Computed values

Crystal  Method  Remark  Nb self-interstitial migration energy along [1-20] [eV]
Nb self-diffusion along the Σ5 (210)[001] symmetric tilt grain boundary in bcc Nb  RPBE  the same calculation in r2SCAN missed its lab check; may depend on the cell's width  1.64